Relaxed structures from a DFT study of an O vacancy near the interface of amorphous HfO2 on monolayer MoS2

They can include metastable forms and reference structures, such as a clean host or a free molecule. Learned potentials proposed many of the starting structures, and made any amorphous part.

A reaction's end (H9Hf46Mo16O95S32, charge +1), relaxed in HSE06+D3(BJ):
198
Lattice="12.6898 0 0 0 10.9897 0 0 0 19.6023" pbc="T T T"
S 7.644 1.372 1.533
S 6.056 4.111 1.54
S 9.254 4.105 1.545
S 12.425 4.106 1.548
S 1.317 6.859 1.536
S 7.645 6.864 1.525
S 10.836 6.852 1.516
S 2.904 9.627 1.54
S 9.242 9.633 1.546
S 12.433 9.623 1.517
S 1.311 1.368 1.556
S 4.469 1.373 1.553
S 10.838 1.378 1.567
S 2.888 4.107 1.571
S 4.459 6.877 1.566
S 6.058 9.622 1.556
Mo 10.846 8.689 3.043
Mo 12.421 0.442 3.088
Mo 2.891 0.456 3.096
Mo 6.063 0.459 3.085
Mo 9.23 0.464 3.077
Mo 1.308 3.194 3.105
Mo 4.483 3.201 3.094
Mo 7.65 3.205 3.068
Mo 10.836 3.212 3.097
Mo 2.891 5.945 3.092
Mo 6.066 5.948 3.07
Mo 12.42 5.947 3.069
Mo 9.237 5.951 3.057
Mo 1.317 8.693 3.064
Mo 4.48 8.706 3.09
Mo 7.645 8.691 3.065
S 1.297 1.354 4.628
S 4.483 1.369 4.633
S 7.644 1.382 4.615
S 10.812 1.364 4.622
S 2.905 4.117 4.638
S 6.075 4.127 4.614
S 9.232 4.133 4.611
S 12.417 4.138 4.627
S 1.309 6.867 4.615
S 4.488 6.866 4.612
S 7.655 6.865 4.599
S 10.818 6.866 4.581
S 2.888 9.606 4.622
S 6.075 9.612 4.625
S 9.247 9.585 4.563
S 12.424 9.582 4.587
H 8.976 10.181 6.633
H 11.254 7.346 6.983
H 9.068 3.475 7.14
O 2.522 1.965 7.271
H 5.687 6.533 7.29
O 11.932 10.646 7.284
O 9.166 10.811 7.333
O 12.107 2.569 7.351
O 12.123 7.464 7.377
Hf 10.778 1.181 7.507
O 1.672 4.729 7.648
O 6.58 6.369 7.62
O 3.773 6.551 7.644
O 5.319 3.622 7.82
O 4.273 9.772 7.816
O 8.977 2.91 7.922
O 1.865 9.659 7.91
Hf 2.931 0.374 8.325
Hf 3.672 4.636 8.308
O 11.032 4.994 8.315
H 4.939 0.936 8.428
Hf 1.083 2.839 8.361
Hf 12.613 9.225 8.41
O 7.536 9.009 8.478
Hf 0.135 5.781 8.563
Hf 3.257 8.145 8.62
Hf 6.811 2.773 8.727
Hf 5.923 10.159 8.864
O 1.326 7.447 9.043
O 7.328 0.729 9.113
O 1.038 1.061 9.287
Hf 7.224 7.057 9.307
O 10.425 0.741 9.401
O 9.139 6.473 9.38
O 10.68 8.88 9.396
Hf 9.079 10.08 9.36
O 2.951 3.201 9.62
O 7.506 4.506 9.579
Hf 9.659 4.452 9.598
O 5.3 8.101 9.58
O 0.542 4.228 9.898
O 3.767 5.51 10.172
O 3.141 0.118 10.313
O 0.465 9.66 10.341
O 12.197 6.552 10.413
O 5.944 2.612 10.502
O 11.076 3.217 10.613
O 3.055 8.251 10.738
O 8.434 8.541 10.83
O 5.776 10.564 10.775
O 8.495 2.635 10.903
Hf 10.222 7.383 10.932
O 6.496 6.248 11.127
Hf 1.145 0.501 11.206
Hf 0.899 7.898 11.175
O 8.789 10.96 11.238
Hf 10.264 1.573 11.287
Hf 4.607 6.972 11.322
Hf 7.027 1.093 11.42
O 10.266 5.383 11.37
Hf 2.958 3.99 11.482
Hf 6.837 4.192 11.606
Hf 12.2 4.688 11.648
O 1.521 5.443 11.946
Hf 4.031 10.208 11.883
O 12.013 0.76 12.145
O 1.802 2.281 12.099
O 11.655 8.256 12.106
O 4.895 4.259 12.322
O 5.211 8.614 12.49
O 2.076 10.255 12.499
Hf 8.247 9.32 12.744
O 4.61 0.69 12.977
O 6.883 2.465 13.026
O 8.219 4.696 13.038
O 9.282 7.427 12.979
O 1.526 7.894 13.032
O 3.768 6.551 13.151
O 7.148 10.912 13.176
O 9.794 1.725 13.256
O 12.336 3.597 13.36
O 9.953 9.862 13.465
O 12.21 6.167 13.648
O 2.786 4.041 13.684
Hf 1.789 6.086 13.995
Hf 11.059 7.972 14.037
Hf 11.175 0.385 14.108
Hf 1.338 2.603 14.147
O 6.037 5.976 14.2
Hf 8.557 3.046 14.295
Hf 5.037 7.768 14.344
Hf 8.074 6.319 14.402
O 7.192 8.341 14.38
Hf 1.602 9.459 14.393
Hf 5.919 0.919 14.452
Hf 4.644 4.501 14.471
O 12.255 9.626 14.496
O 1.725 0.546 14.67
O 3.563 9.114 14.829
O 4.795 2.519 15.137
O 10.024 6.21 15.123
Hf 11.588 4.808 15.18
O 12.457 1.767 15.324
O 0.951 4.575 15.325
O 10.213 3.293 15.437
O 1.337 7.549 15.374
O 7.53 1.82 15.533
O 7.836 4.566 15.512
O 3.437 5.856 15.482
O 5.709 10.323 15.642
O 10.194 0.559 15.781
O 9.985 8.732 15.849
O 2.27 2.602 16.106
O 5.251 7.836 16.365
O 12.002 6.526 16.457
O 7.864 6.973 16.468
O 5.296 4.535 16.592
Hf 7.072 8.933 16.587
O 1.648 9.682 16.636
Hf 1.292 0.728 16.711
Hf 3.894 9.521 16.846
Hf 11.244 2.096 17.02
Hf 4.239 2.459 17.101
O 11.849 4.078 17.15
Hf 10.193 7.143 17.105
O 8.091 10.553 17.127
O 3.345 0.54 17.297
Hf 1.233 3.991 17.294
Hf 7.217 5.1 17.329
Hf 0.834 7.731 17.254
Hf 10.273 10.208 17.324
O 12.079 0.14 17.386
Hf 7.759 1.576 17.506
Hf 3.807 5.994 17.458
O 3.066 7.924 17.796
O 5.812 1.576 17.913
O 1.646 5.927 17.856
O 11.63 8.481 17.922
O 0.557 2.216 18
O 3.26 4.002 18.042
O 7.829 3.459 18.129
O 5.65 9.506 18.126
O 9.757 1.288 18.167
O 9.181 5.684 18.213
O 8.99 8.553 18.236
O 5.678 6.096 18.514
H 5.818 10.394 18.468
H 9.555 4.908 18.636
H 5.839 6.838 19.101
H 8.894 8.457 19.184

A reaction's end (H9Hf46Mo16O95S32, charge +1), relaxed in HSE06+D3(BJ):
198
Lattice="12.6898 0 0 0 10.9897 0 0 0 19.6023" pbc="T T T"
S 7.647 1.404 1.462
S 10.944 6.775 1.532
S 12.583 9.568 1.548
S 1.42 1.345 1.581
S 4.55 1.38 1.59
S 12.505 4.037 1.588
S 2.971 4.093 1.614
S 6.135 4.113 1.573
S 9.352 4.06 1.588
S 1.421 6.813 1.577
S 4.564 6.884 1.607
S 7.764 6.857 1.556
S 3.032 9.616 1.58
S 6.188 9.638 1.601
S 9.412 9.638 1.608
S 10.901 1.269 1.67
Mo 12.599 0.361 3.126
Mo 2.99 0.453 3.134
Mo 6.161 0.51 3.122
Mo 9.084 0.544 3.11
Mo 1.397 3.158 3.149
Mo 4.565 3.202 3.131
Mo 7.707 3.172 3.099
Mo 10.923 3.154 3.144
Mo 2.997 5.927 3.131
Mo 6.174 5.949 3.097
Mo 9.336 5.915 3.096
Mo 12.514 5.883 3.103
Mo 11.043 8.59 3.066
Mo 1.453 8.652 3.1
Mo 4.604 8.712 3.126
Mo 7.78 8.68 3.094
S 9.415 9.602 4.535
S 10.867 1.254 4.639
S 6.163 4.136 4.639
S 9.316 4.086 4.646
S 1.412 6.824 4.644
S 10.928 6.803 4.622
S 4.609 6.866 4.636
S 7.766 6.862 4.634
S 12.569 9.522 4.62
S 1.404 1.326 4.677
S 4.569 1.373 4.668
S 2.998 4.109 4.682
S 12.499 4.082 4.667
S 3.015 9.592 4.655
S 6.209 9.622 4.653
S 7.648 1.434 4.75
H 9.058 10.148 6.548
H 11.502 7.237 6.72
H 9.05 3.433 7.073
H 5.595 6.444 7.232
O 2.662 1.911 7.349
H 4.68 2.559 7.312
O 12.055 10.617 7.349
O 9.246 10.682 7.336
Hf 10.871 1.123 7.405
O 12.195 7.373 7.386
O 12.191 2.534 7.465
O 3.552 6.696 7.488
O 5.254 3.24 7.705
O 1.746 4.766 7.701
O 8.987 2.966 7.925
O 5.959 5.855 7.909
O 1.832 9.509 7.88
O 4.282 9.946 7.947
Hf 3.777 4.847 8.238
Hf 2.705 0.241 8.328
Hf 1.212 2.876 8.366
O 11.104 4.924 8.396
O 7.59 8.752 8.421
Hf 12.575 9.123 8.441
Hf 0.164 5.766 8.595
Hf 3.219 8.123 8.696
O 7.066 0.678 8.798
Hf 6.965 2.672 8.759
Hf 6.012 9.895 8.836
O 1.319 7.414 9.161
O 10.383 0.678 9.336
O 1.038 1.09 9.309
Hf 7.142 6.815 9.303
Hf 9.119 9.968 9.3
O 9.111 6.423 9.357
O 10.695 8.803 9.402
O 3.102 3.34 9.533
O 5.298 8.014 9.525
Hf 9.651 4.42 9.59
O 7.434 4.569 9.577
O 0.701 4.182 10.035
O 3.636 5.745 10.031
O 3.152 0.134 10.268
O 0.493 9.647 10.344
O 12.135 6.509 10.413
O 5.909 2.59 10.455
O 8.408 2.572 10.649
O 11.047 3.199 10.62
O 5.796 10.475 10.695
O 3.087 8.294 10.834
O 8.437 8.518 10.82
Hf 10.169 7.338 10.96
O 8.624 10.962 11.116
Hf 1.101 0.507 11.233
Hf 10.184 1.529 11.196
O 6.503 6.289 11.157
Hf 0.845 7.851 11.236
Hf 2.736 4.075 11.357
O 10.204 5.345 11.395
Hf 4.568 6.902 11.432
Hf 6.85 1.054 11.498
Hf 6.735 4.202 11.594
Hf 12.139 4.689 11.669
Hf 4.018 10.179 11.818
O 1.451 5.628 11.942
O 11.953 0.767 12.078
O 1.761 2.329 12.053
O 4.766 4.514 12.135
O 11.615 8.249 12.083
O 5.235 8.619 12.457
O 2.121 10.356 12.528
Hf 8.209 9.333 12.724
O 4.843 0.707 12.771
O 6.817 2.545 12.984
O 8.142 4.722 12.999
O 9.256 7.446 12.98
O 1.476 7.989 13.072
O 9.711 1.766 13.157
O 3.71 6.653 13.262
O 7.221 10.976 13.258
O 12.316 3.633 13.353
O 9.929 9.897 13.389
O 2.723 4.119 13.604
O 12.162 6.212 13.662
Hf 1.725 6.159 14.037
Hf 11.02 8.03 14.048
Hf 11.114 0.453 14.076
Hf 1.316 2.662 14.154
O 5.978 6.04 14.169
Hf 8.507 3.085 14.28
Hf 8.032 6.349 14.394
Hf 5.054 7.888 14.372
O 7.182 8.372 14.377
Hf 1.571 9.533 14.423
O 12.217 9.709 14.446
Hf 5.897 0.945 14.497
Hf 4.557 4.596 14.464
O 1.719 0.618 14.666
O 3.53 9.174 14.843
O 4.714 2.551 15.047
O 9.978 6.254 15.127
Hf 11.533 4.859 15.199
O 12.415 1.807 15.287
O 0.896 4.62 15.322
O 10.175 3.325 15.379
O 1.266 7.616 15.4
O 7.48 1.856 15.518
O 7.785 4.603 15.482
O 3.32 5.826 15.53
O 5.663 10.315 15.624
O 10.145 0.598 15.739
O 9.966 8.768 15.823
O 2.221 2.674 16.092
O 5.208 7.854 16.378
O 5.241 4.56 16.528
O 11.95 6.563 16.489
O 7.831 6.999 16.462
O 1.605 9.741 16.638
Hf 1.257 0.788 16.711
Hf 7.047 8.944 16.665
Hf 3.853 9.572 16.877
Hf 11.201 2.128 17.004
Hf 4.19 2.541 17.057
O 11.791 4.111 17.134
Hf 10.142 7.192 17.124
O 8.05 10.597 17.063
O 12.04 0.182 17.337
O 3.308 0.596 17.262
Hf 1.181 4.049 17.308
Hf 7.188 5.126 17.328
Hf 0.778 7.784 17.292
Hf 10.231 10.259 17.316
Hf 7.704 1.597 17.534
Hf 3.752 6.037 17.488
O 5.752 1.651 17.824
O 3.004 7.968 17.785
O 1.585 5.979 17.87
O 11.563 8.544 17.914
O 0.507 2.26 17.973
O 3.208 4.055 18.033
O 9.725 1.296 18.128
O 7.829 3.483 18.072
O 5.61 9.478 18.145
O 9.129 5.718 18.197
O 8.907 8.614 18.22
O 5.639 6.054 18.495
H 9.488 5.019 18.752
H 5.789 10.18 18.778
H 8.864 8.625 19.186
H 5.754 6.542 19.318
